When Ca at the Sr position (next to 5 P and 1 Sn) in BiP₄SbSn₂Sr₄ [Fmm2] (1 in 8) is calculated with PET-OMat-S (machine-learned potential), the substitution energy E_sub is 0.1 eV.

When Ga at the Ru position in O₆RuSnSr₂ [I4/m] (1 in 4) is calculated with DFT (PBE) (remark: doubtful: it includes the strain energy of another functional's geometry), the substitution energy E_sub is -2.6 eV.

When Si at the As position in AsIn₂P [P4̄m2] (1 in 8) is calculated with PBEsol+D3(BJ) (remark: doubtful: it includes the strain energy of another functional's geometry), the substitution energy E_sub is 1.5 eV.

When Cl at the O position in sinoite (disilicon dinitride oxide) (1 in 6) is calculated with DFT-LDA, the substitution energy E_sub is 6.7 eV.

When Ga at the Al position (next to 4 Ag and 8 Al) in AgAl₃ [Cmmm] (1 in 24) is calculated with BLYP (remark: doubtful: it includes the strain energy of another functional's geometry), the substitution energy E_sub is 0.3 eV.

When Ge at the Al position in Al₄MgO₈Zn [I4̄m2] (1 in 8) is calculated with DFT (PBEsol), the substitution energy E_sub is 5.7 eV.

When Na substituting for Li in LiH [Fm-3m] (1 in 27) is calculated with vdW-DF-cx, the substitution energy E_sub is 0.8 eV.

We ran rev-vdW-DF2 on Ti at the Ta position (site 3 of 3) in Mo₃Ta₃W [R3m] (under -2.25% of biaxial strain in the (0001) plane, 1 in 12) (remark: doubtful: it includes the strain energy of another functional's geometry) and found that its substitution energy E_sub is 0.0 eV.